{"compound": "the gas-phase dissociative electron attachment e⁻ + CrOBr3 → CrOBr2 + Br⁻", "method": "r2SCAN-D4//ωB97X-D3(BJ)", "remark": "not checked against measurements", "thermochemical reaction threshold ΔE(0 K) [eV]": -1.12}
{"compound": "the gas-phase dissociative electron attachment e⁻ + TaH2Cl → TaHCl + H⁻", "method": "r2SCAN-D4//ωB97X-D3(BJ)", "remark": "not checked against measurements; a ground state's spin is unsure", "thermochemical reaction threshold ΔE(0 K) [eV]": 2.52}